Calculated properties

| Formula | System | Functional | Remark | Thermodynamically stable charge state with the Fermi level at the Si valence band maximum [e] | Thermodynamically stable charge state for E<sub>F</sub> at the Si CBM [e] |
|---|---|---|---|---|---|
| near-interfacial H_i defect in the SiO<sub>2</sub>-on-Si(001) structure (model #2) | 0.4 Å into the Si from interface 2, bonded to 2 Si at charge +1, bonded to 1 Si at charge -1 | r2SCAN | one site in one model; shallow levels aren't counted; its depth differs with its charge | 1 | -1 |
| interstitial hydrogen near the interface between Si<sub>3</sub>N<sub>4</sub> and Si(001) | 1.0 Å into the Si from interface 1, bonded to 1 N at charge +1, bonded to 1 Si at charge -1 | HISS | one site in one model; shallow levels aren't counted | 1 | -1 |